Calculated properties

| Crystal | Symmetry | Case | Method | Remark | Result |
|---|---|---|---|---|---|
| rhombohedral FeAlO$_{3}$ | R-3 | - | r2SCAN+U | - | O vacancy formation energy E$_{vac}$ at the surface 3.36 eV |
| Y3Pd12Bi | P4/mmm | (001) surface | r²SCAN | - | E$_{ads}$(C) from r2SCAN 1.204 eV; *CH$_{3}$ adsorption energy ΔE from r2SCAN 0.76 eV; r2SCAN adsorption energy of C relative to that of CH$_{3}$ 0.44 eV |
| orthorhombic FeBeB | Pnma | - | r²SCAN | - | mean atomic volume 8 A^3/atom |
| monoclinic SrAl$_{4}$O$_{7}$ | C2/c | - | an estimate of Ce³⁺'s light (r2SCAN+U ΔSCF and a learned potential's force constants) | - | estimated Stokes shift of the Ce³⁺ emission 0.18 eV; estimated PL linewidth of each Ce(III) doublet component at T = 300 K 174 meV |
| orthorhombic LiLa$_{2}$Ge$_{3}$ | Fmmm | - | r2SCAN+rVV10 | - | density 6.09 g/cm³; E$_{hull}$ (compound itself excluded from the hull) 2 meV atom⁻¹; cohesive energy E$_{c}$ 4.56 eV per atom; D(E$_{F}$) 0.29 per eV per atom |
| orthorhombic TiNb$_{2}$C$_{2}$ | Fddd | (013) face | r²SCAN | on (013), next to Nb | DFT-r2SCAN reaction barrier for NH$_{3}$ dissociation from the adsorbed molecular precursor 0.66 eV; r²SCAN transition state energy for dissociative chemisorption of NH$_{3}$ -0.368 eV |
| monoclinic LiGdMo$_{2}$O$_{8}$ | P2/c | - | r²SCAN | - | formation energy per atom -2.6 eV per atom |
| trigonal Y$_{3}$C$_{2}$ | P-3m1 | (0001) face | rev-vdW-DF2 | - | surface energy γ 0.6 J m-2 |
| triclinic Ta$_{7}$Nb$_{8}$C$_{16}$Bi | P-1 | (10-3) face | r²SCAN | - | surface energy γ 1.3 J m-2 |
| orthorhombic FeV$_{2}$Se$_{5}$ | Cmcm | - | r2SCAN+rVV10 | the magnetic order is undecided | magnetic moment 0.0 μB/atom |
| cubic Y$_{27}$PN$_{26}$ | Fm-3m | - | r2SCANh | - | density 5.77 g/cm³; E$_{hull}$ (compound itself excluded from the hull) 40 meV atom⁻¹ |
| hexagonal Ta$_{3}$SeI$_{7}$ | P6$_{3}$mc | - | the study of doping limits (r2SCAN+rVV10, against HSE06's band edges) | - | n-type doping limit below the CBM -0.08 eV; p-type dopability limit above the valence band edge -0.02 eV |
| Mn2SiO4 | Pnma | element: O, face: (2 1 0) | r2SCAN+U | - | O vacancy formation energy E$_{vac}$ at the surface 4.55 eV |
| monoclinic KLaSiS$_{4}$ | P2$_{1}$ | (001) face | r²SCAN | - | VBM depth below vacuum 4.7 eV |
| ZnBeSe2 | I-42d | - | DD-r2SCANH with spin-orbit coupling | - | computed E$_{gap}$ 3.9 eV |
| Li2GeS3 | Cmc21 | - | r²SCAN | - | mean atomic volume 20 A^3/atom |
| orthorhombic Ti$_{2}$GeSi$_{3}$ | Pmmn | interstitial Ga | r²SCAN | with one Si atom pushed out of its site, with the framework broken | Ga binding energy (one added atom) -4.07 eV |
| triclinic Ca$_{7}$VMo$_{8}$O$_{32}$ | P1 | - | r2SCANh | the magnetic order is undecided | largest site-resolved magnetic moment 2.20 μB; saturation magnetic polarisation J$_{s}$ 0.06 T |
| rhombohedral La$_{4}$Ti$_{3}$O$_{12}$ | R-3 | neutral missing O atom | HSE | - | vacancy-induced Δμ$_{tot}$ 0.00 μB |
| orthorhombic Rb$_{2}$WSe$_{4}$ | Pnma | - | r2SCAN+rVV10 | - | G 10 GPa; Young's modulus of elasticity 25 GPa |
| Ba3InRu2O9 | P63/mmc | neutral O vacancy | r²SCAN | - | vacancy-induced Δμ$_{tot}$ 0.87 μB |
| Ti4CN2 | Cmcm | (130) surface | r²SCAN | - | surface energy γ 2.0 J m-2 |
| monoclinic Sc$_{6}$Sb$_{5}$Te | C2/m | - | r²SCAN | - | formation energy per atom -1.2 eV per atom |
| Sr2La2MgTi3O12 | P1 | - | r²SCAN | - | mean atomic volume 12 A^3/atom |
| Ba3Sr4O7 | R-3m | - | r²SCAN | - | high-frequency dielectric constant ε$_{∞}$ (r2SCAN) 3.71 |
| hexagonal PaZr$_{2}$ | P6/mmm | - | r2SCAN+rVV10 | the magnetic order is undecided | magnetic moment 0.0 μB/atom |
| Zr5AlSb3 | P63/mcm | - | r²SCAN | - | surface energy of the most stable facet and termination 0.69 J m-2 |
| La16Pd15ZnSb32 | I-42m | - | r2SCAN+rVV10 | - | density 7.89 g/cm³; E$_{hull}$ (compound itself excluded from the hull) 9 meV atom⁻¹; cohesive energy E$_{c}$ 4.51 eV per atom; D(E$_{F}$) 0.60 per eV per atom |
| orthorhombic CsLuHgTe$_{3}$ | Cmcm | - | r2SCAN+rVV10 | - | crystal elongation from the Wulff construction 1.1; flatness of the Wulff polyhedron 1.32; Wulff area fraction of the main facet family 29 %; weighted surface energy of the Wulff shape 0.38 J m-2; formation energy of a 5 nm nanoparticle -1.015 eV per atom; degree of sphericity of the equilibrium crystal habit 0.919 |
| Au(TeO3)Cl | P-1 | - | r2SCAN+rVV10 | - | single-particle level of the hole polaron measured from the VBM 0.82 eV; STH binding energy 0.30 eV |
| tetragonal Hg$_{2}$Cd$_{2}$ZnSe$_{5}$ | I-4m2 | - | QSGW | - | minimum direct band gap (QSGW) 1.22 eV |
| ScSiO3 | P-31m | - | HSE | - | computed minimum vertical gap between the valence and conduction bands 4.64 eV |